DFT results

Within r²SCAN+rVV10, a neutral Nb-on-Ni antisite defect in cubic NbCo₄Ni (space group F4̄3m) (24-atom supercell, elemental reference states) is found to have a formation enthalpy of -0.52 eV.
A neutral Ni-on-Pt antisite defect (site 3 of 3) in tetragonal La₂Pt₄NiGa₃ (space group P4̄m2) (30-atom supercell, elemental reference states) was studied in MACE-MPA-0 (machine-learned potential), where its formation enthalpy equals 0.93 eV.
Within DFT-r2SCAN, a neutral vacancy on the Si sublattice (next to 1 Ge, 5 Mo and 3 Ti) in monoclinic Ti₅Mo₅Ge₃Si₃ (space group Cm) (32-atom supercell, elemental reference states) is found to have a formation enthalpy of 2.54 eV.
Within DFT-HSE06, a neutral vacancy on the Zn sublattice in monoclinic Fr₂ZnTe₂ (space group C2/c) (30-atom supercell, elemental reference states) is found to have a formation enthalpy of 2.98 eV.
A neutral Cu vacancy (site 1 of 2) in TiCu6Al6 (space group C2/m) (26-atom cell, from the pure elements) was studied in DFT-r2SCAN, where its formation enthalpy equals 1.29 eV.
A neutral vacancy on the Pb sublattice (site 4 of 4) in monoclinic Pb₄Sn₃S₆Se (space group Cm) (42-atom supercell, elemental reference states) was studied in SCAN (remark: doubtful: it includes the strain energy of another functional's geometry), where its formation enthalpy equals 1.26 eV.
A neutral Ba-on-Si antisite in trigonal BaSi2 (space group P-3m1) (54-atom cell, Si-rich) was studied in DFT-r2SCAN, where its formation enthalpy equals 4.30 eV.
A neutral vacancy on the Ga sublattice (site 2 of 2) in orthorhombic V₁₂AuGa₃ (space group Pmmm) (32-atom supercell, elemental reference states) was studied in AM05 (remark: doubtful: it includes the strain energy of another functional's geometry), where its formation enthalpy equals 4.28 eV.